- Bi2Ge2S7 (C2/m): MACE-MPA-0 (machine-learned potential) lowest optical phonon at the zone centre (negative if imaginary) -147.8 cm⁻¹
- AsSc2Te (P63/mmc): MACE-MPA-0 (machine-learned potential) energy of formation -1.35 eV per atom
- Mo3WTe8 (Imm2), -0.75% biaxial strain in the (010) plane: MS2 (remark: doubtful) mean electron mass 0.48 electron masses
- NbRu3Ta (I4mm): PET-MAD-S 1.6 (machine-learned potential) energy relative to the Cmcm order 0.443 meV/atom
- La2PdCuO6 (R-3): MACE-MPA-0 (machine-learned potential) elastic constant C44 46.16 GPa, Poisson's ratio (Hill average) 0.365, longitudinal speed of sound in a polycrystal 5.407 km/s, transverse speed of sound in a polycrystal 2.491 km/s, elastic Debye temperature 359.9 K
- PbFeC2O6 (R-3m): B1WC net moment 0.40 μB per atom
- La2Sn3Zn5 (P-4m2): r2SCAN+SOC energy of formation -0.34 eV per atom
- HfZrN2O (I4mm): WC calculated band gap 1.68 eV
- Al2MgO6Pb (R3), at the lattice parameters of MgAl2GeO6: r²SCAN calculated smallest direct gap 2.203 eV
- AsHf2Mg2Sb (Cmcm): r2SCAN+D3(BJ)-ATM volume 21.3 Å³ per atom
- CsF6LiZr (P312), (0001) in-plane biaxial strain of +3%, no out-of-plane cell relaxation: HSE calculated band gap 9.08 eV
- SrPbSn2O6 (I-42m): MN15-L onset of strong absorption (10 per μm) 4.361 eV, reflectance at 589 nm 13.53 %, refractive index at 589 nm 2.164, extinction coefficient at 589 nm 0.000, refractive index at 193 nm 2.016, extinction coefficient at 193 nm 1.010